polar orthorhombic (Pca21) HfO2 with Gd on 12.5% of the cation sites and compensating vacancies on 3.12% of the O sites, (001) film at 0% biaxial strain, one quasi-random Hf28Gd4O62 cell, uniform polarization reversal with the polar and spacer layers swapping roles | r²SCAN+rVV10 | mean distance moved by the anions relative to the cations 0.478 Å | mean effective charge of an anion over its switching displacement -1.97 e
yttrium-substituted HfO₂ in the ferroelectric o-phase (Pca21) with a cation doping level of 6.25%, a compensating vacancy concentration of 1.56% of O sites and sequential dopant filling of adjacent (001) cation layers, stress-free, Hf30Y2O63 cell, uniform polarization reversal with oxygen crossing the cation planes, through Pbcm | r²SCAN+rVV10 | mean distance moved by the anions relative to the cations 0.693 Å | mean effective charge of an anion over its switching displacement -2.03 e
polar orthorhombic (Pca21) ZrO2 with N on 3.12% of the anion sites and compensating vacancies on 1.56% of the O sites, (001) film at 0% biaxial strain, Zr32O61N2 cell, uniform polarization reversal through the tetragonal structure | r²SCAN+rVV10 | mean distance moved by the anions relative to the cations 0.534 Å | mean effective charge of an anion over its switching displacement -1.98 e
polar orthorhombic (Pca21) HfO2 with Y on 12.5% of the cation sites and compensating vacancies on 3.12% of the O sites, (111) film at -2% biaxial strain, one quasi-random Hf28Y4O62 cell, uniform polarization reversal with oxygen crossing the cation planes, through Pbcm | r²SCAN+rVV10 | mean distance moved by the anions relative to the cations 0.797 Å | mean effective charge of an anion over its switching displacement -2.00 e
Cd-substituted wurtzite ZnS (33.3% cation-site substitution), stress-free, one quasi-random Zn32Cd16S48 cell, uniform polarization reversal through the layered hexagonal structure | r²SCAN+rVV10 | mean distance moved by the anions relative to the cations 1.601 Å | mean effective charge of an anion over its switching displacement -1.98 e
polar o-ZrO₂ co-doped with cation-site Gd (12.5%) and anion-site F (6.25%), stress-free, one quasi-random Zr28Gd4O60F4 cell, uniform polarization reversal through the tetragonal structure | r²SCAN+rVV10 (remark: the tetragonal structure is distorted) | mean distance moved by the anions relative to the cations 0.553 Å | mean effective charge of an anion over its switching displacement -1.85 e
Be-substituted wurtzite ZnO (8.33% cation-site substitution), (0001) film at -1% biaxial strain, one quasi-random Zn44Be4O48 cell, uniform polarization reversal through the layered hexagonal structure | r²SCAN+rVV10 | mean distance moved by the anions relative to the cations 1.299 Å | mean effective charge of an anion over its switching displacement -1.97 e
Pca2₁ Hf₀.₅Zr₀.₅O₂ with 6.25% Lu on cation sites, compensated by vacancies on 1.56% of O sites, (111) film at +2% biaxial strain, one quasi-random Hf15Zr15Lu2O63 cell, uniform polarization reversal with the polar and spacer layers swapping roles | r²SCAN+rVV10 | mean distance moved by the anions relative to the cations 0.489 Å | mean effective charge of an anion over its switching displacement -1.95 e
wurtzite Al₀.₇₅Sc₀.₂₅N carrying Ti on the cation sublattice at 8.33% site occupancy and C on the anion sublattice at 8.33% site occupancy, stress-free, one quasi-random Al32Sc12Ti4C4N44 cell, uniform polarization reversal through the layered hexagonal structure | r²SCAN+rVV10 | mean distance moved by the anions relative to the cations 1.004 Å | mean effective charge of an anion over its switching displacement -3.10 e
polar orthorhombic (Pca21) ZrO2 with La on 6.25% of the cation sites and Ta on 6.25% of the cation sites, (001) film at +2% biaxial strain, one quasi-random Zr28La2Ta2O64 cell, uniform polarization reversal with the polar and spacer layers swapping roles | r²SCAN+rVV10 | mean distance moved by the anions relative to the cations 0.499 Å | mean effective charge of an anion over its switching displacement -1.89 e
Zn and Ti co-doped wurtzite AlN (8.33% and 8.33% of cation sites, respectively), (0001) film at -1% biaxial strain, one quasi-random Al40Zn4Ti4N48 cell, uniform polarization reversal through the layered hexagonal structure | r²SCAN+rVV10 | mean distance moved by the anions relative to the cations 1.200 Å | mean effective charge of an anion over its switching displacement -2.96 e
Ca and Zr co-doped wurtzite AlN (8.33% and 8.33% of cation sites, respectively), (0001) film at -1% biaxial strain, one quasi-random Al40Ca4Zr4N48 cell, uniform polarization reversal through the layered hexagonal structure | r²SCAN+rVV10 | mean distance moved by the anions relative to the cations 1.190 Å | mean effective charge of an anion over its switching displacement -2.97 e
Ca,Nb-codoped polar orthorhombic HfO₂ (Pca2₁) with 6.25% Ca and 12.5% Nb on the cation sites, stress-free, one quasi-random Hf26Nb4Ca2O64 cell, uniform polarization reversal through the tetragonal structure | r²SCAN+rVV10 (remark: the tetragonal structure is distorted) | mean distance moved by the anions relative to the cations 0.559 Å | mean effective charge of an anion over its switching displacement -1.96 e
Sr and Si co-doped wurtzite AlN (12.5% and 12.5% of cation sites, respectively), stress-free, one quasi-random Al36Sr6Si6N48 cell, uniform polarization reversal through the layered hexagonal structure | r²SCAN+rVV10 | mean distance moved by the anions relative to the cations 1.206 Å | mean effective charge of an anion over its switching displacement -2.99 e
wurtzite Al₀.₆₇Sc₀.₃₃N carrying Si on the cation sublattice at 4.17% site occupancy and C on the anion sublattice at 4.17% site occupancy, stress-free, one quasi-random Al30Sc16Si2C2N46 cell, uniform polarization reversal through the layered hexagonal structure | r²SCAN+rVV10 | mean distance moved by the anions relative to the cations 1.022 Å | mean effective charge of an anion over its switching displacement -3.06 e
polar orthorhombic (Pca21) Hf0.5Zr0.5O2 with Mg on 6.25% of the cation sites and compensating vacancies on 3.12% of the O sites, (111) film at 0% biaxial strain, one quasi-random Hf15Zr15Mg2O62 cell, uniform polarization reversal with the polar and spacer layers swapping roles | r²SCAN+rVV10 | mean distance moved by the anions relative to the cations 0.491 Å | mean effective charge of an anion over its switching displacement -1.97 e
noncentrosymmetric orthorhombic Pca2₁ polymorph of ZrO₂, (011) film at +2% biaxial strain, uniform polarization reversal with oxygen crossing the cation planes, through Pbcm | r²SCAN+rVV10 | mean distance moved by the anions relative to the cations 0.743 Å | mean effective charge of an anion over its switching displacement -2.04 e
Pca2₁ Hf₀.₅Zr₀.₅O₂ with 3.12% Ba on cation sites, compensated by vacancies on 1.56% of O sites, (111) film at 0% biaxial strain, one quasi-random Zr16Hf15BaO63 cell, uniform polarization reversal with the polar and spacer layers swapping roles | r²SCAN+rVV10 | mean distance moved by the anions relative to the cations 0.540 Å | mean effective charge of an anion over its switching displacement -1.96 e
Pca2₁ Hf₀.₅Zr₀.₅O₂ with 6.25% Er on cation sites, compensated by vacancies on 1.56% of O sites, (001) film at -2% biaxial strain, one quasi-random Hf15Zr15Er2O63 cell, uniform polarization reversal with the polar and spacer layers swapping roles | r²SCAN+rVV10 | mean distance moved by the anions relative to the cations 0.562 Å | mean effective charge of an anion over its switching displacement -2.04 e
Ce-substituted Pca2₁ HfO₂, 12.5% of cation sites, (111) film at 0% biaxial strain, one quasi-random Hf28Ce4O64 cell, uniform polarization reversal with oxygen crossing the cation planes, through Pbcm | r²SCAN+rVV10 | mean distance moved by the anions relative to the cations 0.741 Å | mean effective charge of an anion over its switching displacement -2.05 e
wurtzite AlN with Mg on 8.33% of the cation sites and Hf on 8.33% of the cation sites, (0001) film at -2% biaxial strain, one quasi-random Al40Mg4Hf4N48 cell, uniform polarization reversal through the layered hexagonal structure | r²SCAN+rVV10 | mean distance moved by the anions relative to the cations 1.222 Å | mean effective charge of an anion over its switching displacement -2.93 e